Computed values

When a (010)-oriented surface of VTiSi2 (Cmmm, No. 65) (4.2-Å-thick slab) is calculated with DFT (LDA), the density of states within about 0.2 eV of the Fermi level is 0.849 states/eV per atom.